| formula | theory | remark | k_edge per path for hopping along the step foot (T = 25 °C) [s⁻¹] | k_edge per path for hopping along the step foot (T = 100 °C) [s⁻¹] | k_edge per path for hopping along the step foot (T = 250 °C) [s⁻¹] | k_edge per path for hopping along the step foot (T = 400 °C) [s⁻¹] |
|---|---|---|---|---|---|---|
| isolated Mn adatom at the B-type step (triangular microfacet) on Ru(0001) | transition-state theory on r2SCAN+rVV10 with PBEsol's prefactor | this method missed its lab check on barriers; the program warned about an electronic state; the slab's magnetism may be an artefact | 8e+07 | 6e+08 | 6.1e+09 | 2.2e+10 |
| one Ti adatom at the A step of Ag(111), the step with a square microfacet | transition-state theory on PBEsol with r2SCAN+rVV10's prefactor | the same calculation in r2SCAN+rVV10 missed its lab check on barriers; the adatom is metastable, as it's lower once it enters or rearranges the surface | 6.3e+06 | 8.9e+07 | 1.8e+09 | 9.7e+09 |